Crystal  Symmetry  System  Theory  Remark  Result
a vacancy of Te beside a vacancy of Te in the same plane in free-standing monolayer GaTe  -  -  rev-vdW-DF2  the same atoms are lower as another defect; such values missed their lab check  (2+/+) level relative to the valence band maximum -0.30 eV; (2+/+) level's depth below the conduction band minimum 1.76 eV; vacuum-aligned ε(+2/+1) -5.80 eV
trigonal tellurium  P3$_1$21  P$_{Te}$ defect  HSE06 + a hydrogenic model with r2SCAN's band mass  an unsure finite-size correction; spin-orbit coupling matters here, and is left out; this method missed its lab check  (0/-) level relative to the valence band maximum 0.00 eV; (0/-) level's depth below the conduction band minimum 0.72 eV
diamond cubic Si  Fd-3m  interstitial Tc, net spin 1 μB at charge 0 and 2 μB at charge -1  DD-r2SCAN  -  (0/-) level relative to the valence band maximum 0.88 eV; (0/-) level's depth below the conduction band minimum 0.27 eV
HfSiO4  I41/amd  Al on Si's site, net spin 1 μB at charge 0 and 0 μB at charge -1  HSE06  the same atoms are lower as another defect  (0/-) level relative to the valence band maximum 0.65 eV; (0/-) level's depth below the conduction band minimum 6.59 eV
N_O defect in a-In-Ga-Zn-O with a cation ratio of In:Ga:Zn = 2:1:3  -  4-fold O site, pre-defect distances 1.98/2.02 Å to Zn and 2.07/2.23 Å to In  HSE06  a learned potential made the glass; not checked against measurements, and a related check on crystals missed; one site in one model  (+/-) level relative to the valence band maximum 1.32 eV
hexagonal gallium(III) nitride  -  Ta$_{i}$ defect, lowest-energy structure taken separately for each charge  r²SCAN  the same atoms are lower as another defect; not checked against measurements  (3+/2+) level relative to the valence band maximum 1.70 eV; pressure derivative of the (+3/+2) level position above the valence-band maximum -3 meV/GPa; d[E$_C$ − ε(+3/+2)]/dP 39 meV/GPa
corundum (aluminium oxide)  -  Li$_{i}$ defect  r2SCAN with HSE06 band edges + a hydrogenic model with r2SCAN's band mass  a lower state may be missing; the host's gap may be too narrow  (+/0) level relative to the valence band maximum 8.06 eV; (+/0) level's depth below the conduction band minimum 0.05 eV
H substitutional at the S site of freestanding single-layer 2H-WS$_2$  -  -  r2SCAN+rVV10 with spin–orbit coupling  such values missed their lab check  (+/0) level relative to the valence band maximum 0.33 eV; (+/0) level's depth below the conduction band minimum 1.38 eV; vacuum-aligned ε(+1/0) -5.39 eV; (0/-) level relative to the valence band maximum 1.45 eV; (0/-) level's depth below the conduction band minimum 0.26 eV; vacuum-aligned ε(0/-1) -4.27 eV
interstitial Ti inside the layer in free-standing monolayer InSe  -  -  r2SCAN+rVV10  the same atoms are lower as another defect; such values missed their lab check  (+/0) level relative to the valence band maximum 1.00 eV; (+/0) level's depth below the conduction band minimum 1.07 eV; vacuum-aligned ε(+1/0) -5.27 eV; (0/-) level relative to the valence band maximum 1.84 eV; (0/-) level's depth below the conduction band minimum 0.23 eV; vacuum-aligned ε(0/-1) -4.43 eV
α-quartz silicon dioxide  -  P$_{O}$ defect, net spin moment: 0 μB for charge +5, 1 μB for charge +4  HISS  it has rearranged away from the named sites; an unsure charge correction; this method missed its lab check  (5+/4+) level relative to the valence band maximum 1.92 eV; (5+/4+) level's depth below the conduction band minimum 7.05 eV
monoclinic hafnium dioxide  P2$_1$/c  Re$_{Hf}$ defect  G0W0@r2SCAN + r2SCAN relaxation energies  spin-orbit coupling matters here, and is left out; less sure for a partly filled d or f shell; the host's gap may be too narrow; not converged with the cell's size; not checked against measurements  (3+/2+) level relative to the valence band maximum 1.23 eV
InGaZnO$_4$ (IGZO)  P2/m  F$_{O}$–N$_{O}$ complex, ordered-cation model, ground-state structure for each q  r²SCAN  the pair may not be bound; its two charges lie on unlike sites or axes; one charge would lose its carrier to a band; not checked against measurements  (3+/+) level relative to the valence band maximum -0.54 eV; pressure derivative of the (+3/+1) level position above the valence-band maximum -39 meV/GPa; d[E$_C$ − ε(+3/+1)]/dP 59 meV/GPa
isolated H adatom on an unsupported GaSe monolayer  -  -  HSE06  the same atoms are lower as another defect; such values missed their lab check  (+/-) level relative to the valence band maximum 1.80 eV; (+/-) level's depth below the conduction band minimum 1.04 eV; vacuum-aligned ε(+1/-1) -4.51 eV
Nb on Pt's site in free-standing monolayer 1T-PtSe2  -  -  HSE06  such values missed their lab check  (+/0) level relative to the valence band maximum 0.74 eV; (+/0) level's depth below the conduction band minimum 1.24 eV; vacuum-aligned ε(+1/0) -5.39 eV
hexagonal La2O3  P-3m1  Ti on La's site  G0W0@r2SCAN + r2SCAN relaxation energies  less sure for a partly filled d or f shell; r2SCAN misplaces the host's 4f levels; a charge may not be stable; the host's gap may be too narrow; not converged with the cell's size; not checked against measurements  (0/-) level relative to the valence band maximum 4.71 eV; (-/2-) level relative to the valence band maximum 5.21 eV
B$_4$C (boron carbide)  Cm  Al$_{i}$ defect  DD-RSH-CAM  a lower state may be missing; this method missed its lab check  (3+/+) level relative to the valence band maximum 1.74 eV; (3+/+) level's depth below the conduction band minimum 2.27 eV; (+/-) level relative to the valence band maximum 2.65 eV; (+/-) level's depth below the conduction band minimum 1.37 eV; (-/2-) level relative to the valence band maximum 3.43 eV; (-/2-) level's depth below the conduction band minimum 0.59 eV
extra Mg atom in phosphosilicate glass with one P to eight Si  -  averaged over the lowest-energy site in each cell  r2SCAN+rVV10 on r2SCAN geometries  not checked against measurements; the glass is a bond-switching model  (2+/0) level relative to the valence band maximum 2.55 eV
baddeleyite (zirconium oxide)  -  F$_{O}$–Si$_{Zr}$ complex, lowest-energy structure taken separately for each charge  HSE06  its two charges lie on unlike sites or axes; not checked against measurements  (+/-) level relative to the valence band maximum 4.75 eV; pressure derivative of the (+1/-1) level position above the valence-band maximum 32 meV/GPa; d[E$_C$ − ε(+1/-1)]/dP -36 meV/GPa
Ti interstitial inside the layer of free-standing monolayer 2H-WSe$_2$  -  -  HSE06  the same atoms are lower as another defect; such values missed their lab check  (-/2-) level relative to the valence band maximum 2.48 eV; (-/2-) level's depth below the conduction band minimum -0.40 eV; vacuum-aligned ε(-1/-2) -2.99 eV
cubic scandium(III) oxide  -  As$_{i}$ defect  r2SCAN with HSE06 band edges  a lower state may be missing; the guest may have taken a host atom's site; the host's gap may be too narrow  (+/3-) level relative to the valence band maximum 3.96 eV; (+/3-) level's depth below the conduction band minimum 1.74 eV
inner-site W_N defect in an isolated WSi$_2$N$_4$ monolayer  -  -  rev-vdW-DF2  such values missed their lab check  (-/2-) level relative to the valence band maximum 2.97 eV; (-/2-) level's depth below the conduction band minimum -0.89 eV; vacuum-aligned ε(-1/-2) -2.38 eV
S_Mo in free-standing monolayer Janus 2H-MoSSe  -  -  r2SCAN+rVV10  an unsure charge correction; such values missed their lab check  (-/2-) level relative to the valence band maximum 2.30 eV; (-/2-) level's depth below the conduction band minimum -0.64 eV; vacuum-aligned ε(-1/-2) -3.58 eV
trigonal yttrium oxyfluoride  -  Mo$_{Y}$ defect  HSE06  less sure for a partly filled d or f shell; the host's gap may be too narrow  (3+/2+) level relative to the valence band maximum 1.97 eV; (3+/2+) level's depth below the conduction band minimum 4.66 eV; (2+/+) level relative to the valence band maximum 2.66 eV; (2+/+) level's depth below the conduction band minimum 3.97 eV; (+/0) level relative to the valence band maximum 4.41 eV; (+/0) level's depth below the conduction band minimum 2.22 eV
single sulfur vacancy in a freestanding 2H-MoS$_2$ monolayer at a biaxial tensile strain of 4%  -  -  r2SCAN+rVV10 with spin–orbit coupling  such values missed their lab check  (+/0) level relative to the valence band maximum -0.58 eV; (+/0) level's depth below the conduction band minimum 1.45 eV; vacuum-aligned ε(+1/0) -6.47 eV; (0/-) level relative to the valence band maximum 0.88 eV; (0/-) level's depth below the conduction band minimum 0.00 eV; vacuum-aligned ε(0/-1) -5.02 eV